First-principles data

Q: What does rev-vdW-DF2 give for the reaction Ir(EtCp)(cod)* → Ir(cyclo[CCH2CH2CHCHCH2CH2CH])(EtCp)* + H* on Ir(111) precovered with 7.4 O per nm² (1.61 nm² cell, cod: 1,5-cyclooctadiene)?
A: The C-H distance in the transition state (breaking bond) is 1.95 Å, the magnitude of the transition state's imaginary frequency (rigid slab) is 509 cm-1, the net Bader charge on the adsorbate in the transition state is 0.46 e and the zero-point correction to the forward barrier is -0.16 eV.

Task: estimate the rev-vdW-DF2 result for Ru(C2H5)Cl(CO)3(a) → Ru(C2H4)Cl(CO)3(a) + H(a) on the Ru(0001) facet (remark: further bonds break past the saddle).
Answer: C-H distance in the transition state (breaking bond) 1.59 Å, magnitude of the transition state's imaginary frequency (rigid slab) 922 cm-1, net Bader charge on the adsorbate in the transition state -1.13 e and zero-point correction to the forward barrier -0.16 eV

Task: estimate the rev-vdW-DF2 result for CHF3(a) → CF3(a) + H(a) on the Rh(111) facet.
Answer: C-H distance in the transition state (breaking bond) 1.40 Å, magnitude of the transition state's imaginary frequency (rigid slab) 746 cm-1, net Bader charge on the adsorbate in the transition state -0.14 e and zero-point correction to the forward barrier -0.17 eV

Task: estimate the rev-vdW-DF2 result for the reaction C2H2* → CHC* + H* on Mo(321).
Answer: C-H distance in the transition state (breaking bond) 1.55 Å, magnitude of the transition state's imaginary frequency (rigid slab) 1006 cm-1, net Bader charge on the adsorbate in the transition state -1.46 e and zero-point correction to the forward barrier -0.17 eV

Q: What does rev-vdW-DF2 give for the reaction MeCpH* → (MeCp)* + H* on Si-terminated PtSi(011) (axes b < a < c) (MeCpH: 1-methylcyclopentadiene)?
A: The C-H distance in the transition state (breaking bond) is 1.48 Å, the magnitude of the transition state's imaginary frequency (rigid slab) is 996 cm-1, the net Bader charge on the adsorbate in the transition state is -0.55 e and the zero-point correction to the forward barrier is -0.19 eV.

Q: What does rev-vdW-DF2 give for CH2* + O* -> CH* + OH* on W (110)?
A: The C-H distance in the transition state (breaking bond) is 1.59 Å, the H-O distance in the transition state (forming bond) is 1.24 Å, the magnitude of the transition state's imaginary frequency (rigid slab) is 1444 cm-1, the net Bader charge on the adsorbate in the transition state is -1.76 e and the zero-point correction to the forward barrier is -0.10 eV.

Q: What does rev-vdW-DF2 give for c-[C(CHCH2)CHCHCHCH]* + O* → c-[C(CHCH)CHCHCHCH]* + OH* on Co(0001)?
A: The C-H distance in the transition state (breaking bond) is 1.46 Å, the H-O distance in the transition state (forming bond) is 1.25 Å, the magnitude of the transition state's imaginary frequency (rigid slab) is 1501 cm-1, the net Bader charge on the adsorbate in the transition state is -1.58 e and the zero-point correction to the forward barrier is -0.15 eV.

Q: What does rev-vdW-DF2 give for the reaction CH3CH2CH2* → CH3CH2CH* + H* on Ni(111)?
A: The C-H distance in the transition state (breaking bond) is 1.64 Å, the magnitude of the transition state's imaginary frequency (rigid slab) is 822 cm-1, the net Bader charge on the adsorbate in the transition state is -0.31 e and the zero-point correction to the forward barrier is -0.11 eV.